Computed values

formula; space group; theory; absorption of a small sphere in water (400 to 700 nm) [μm²/μm³]; absorption of a small sphere in water (700 to 1350 nm) [μm²/μm³]
ScSn; Cmcm; r²SCAN; 13; 6.8
NbPdAl; I4mm; r²SCAN; 12; 4.0
MoNb2Ta2Ti4; P-1; r²SCAN; 14; 4.1
NbRu2Sc; P4/mmm; r²SCAN; 7.9; 3.6